Calculated properties

According to rev-vdW-DF2, the (110) surface of WMoSi4 (Cmme) (5.9 Å film) has a work function of 5.0 eV.
According to SevenNet-0 (machine-learned potential), the (100) surface of ZrTiSi2 (Pmn21) (3.7 Å film) has a surface energy of 1.8 J/m2.